First-principles data

According to r2SCAN meta-GGA, TlMnVBr6 (P312, no. 149) has an a-axis lattice constant of 6.773 Å and a lattice parameter c of 7.248 Å.
At the PET-OMat-S (machine-learned potential) level, a neutral Pd_Hf center in HfTaPd6 (P63/mmc, no. 194) (32-atom supercell, elemental reference states) shows a ΔE_f of 2.33 eV.